Calculated properties

Sc2Se3 [R-3] was studied in r²SCAN-L, where its formation energy equals -1.86 eV per atom.
Within r2SCAN meta-GGA, BeMg$_3$S$_4$ [No. 215] is found to have a formation energy of -1.50 eV per atom.
Within r²SCAN-L, CdZr$_2$Au$_3$ [No. 123] is found to have a formation energy of -0.41 eV per atom.
HfNbTi$_2$N$_2$ [No. 6] was studied in HSE06 hybrid DFT, where its formation energy equals -1.26 eV per atom.
Sc2Al3N5 [Imm2] was studied in optB88-vdW (remark: doubtful: it includes the strain energy of another functional's geometry), where its formation energy equals -1.68 eV per atom.
ZrTi$_2$CuGa$_2$ [No. 139] was studied in r²SCAN+D3(BJ)-ATM, where its formation energy equals -0.39 eV per atom.
Within r2SCAN meta-GGA, CdPbAs2 [I-42d] is found to have a formation energy of -0.07 eV per atom.
Ti$_3$InN$_2$ [No. 194] was studied in HSE06 hybrid DFT (remark: doubtful: it includes the strain energy of another functional's geometry), where its formation energy equals -1.37 eV per atom.
Ni2AgCuIn2 [P3m1] was studied in r²SCAN+rVV10, where its formation energy equals 0.02 eV per atom.
CuInSn$_2$O$_6$ [No. 146] was studied in BEEF-vdW, where its formation energy equals -1.39 eV per atom.
Within SevenNet-0 (machine-learned potential), ruthenium palladium platinum oxide (Ru₂PdPtO₈) [Immm] is found to have a formation energy of -0.75 eV per atom.
Mg4La2AlInO2 [I4/mmm] was studied in r2SCAN meta-GGA, where its formation energy equals -1.15 eV per atom.
Rb$_2$PdH$_2$ [No. 139] was studied in TM, where its formation energy equals -0.18 eV per atom.
Within PET-OMat-S (machine-learned potential), MgSbS$_2$Br [No. 12] is found to have a formation energy of -0.92 eV per atom.
Within PET-OMAD-S (machine-learned potential), Li$_4$BaP$_2$ [No. 166] is found to have a formation energy of -0.82 eV per atom.
MgSn$_2$S$_2$Se [No. 139] was studied in DFT (PBEsol), where its formation energy equals -0.71 eV per atom.